Compound, Case, Functional, Remark, Result
germanium in place of an ruthenium atom in amorphous Ru72B28, mean value over the sites sampled, r²SCAN, not checked against measurements; a learned potential made the glass; some hops don't start from their lowest state; some hops differ from the host atom's; sites were chosen for an easy hop of the host's atom, "defect-pair binding energy with a neighbouring V_Ru (positive: attractive, negative: repulsive) 0.37 eV"
silver in place of an ruthenium atom in amorphous Ru50Ti50, mean value over the sites sampled, r²SCAN, not checked against measurements; a learned potential made the glass; sites were chosen for an easy hop of the host's atom, "defect-pair binding energy with a neighbouring V_Ru (positive: attractive, negative: repulsive) 0.05 eV"
B on Ru's site in amorphous Ru37Ta37N26, mean over sites, RPBE on r2SCAN geometries, not checked against measurements; a learned potential made the glass; only 1 site gave a value; sites were chosen for an easy hop of the host's atom, "defect-pair binding energy with a neighbouring V_Ru (positive: attractive, negative: repulsive) 0.52 eV; vacancy-mechanism activation energy referenced to Ru self-diffusion, ΔE_m − E_b with E_b positive for attraction -1.04 eV"
Na on Ru's site in amorphous Ru70Ta30, mean over sites, PBEsol on r2SCAN geometries, not checked against measurements; a learned potential made the glass; only 1 site gave a value; sites were chosen for an easy hop of the host's atom, "defect-pair binding energy with a neighbouring V_Ru (positive: attractive, negative: repulsive) 0.46 eV; E_m (hop into adjacent Ru vacancy) 0.16 eV"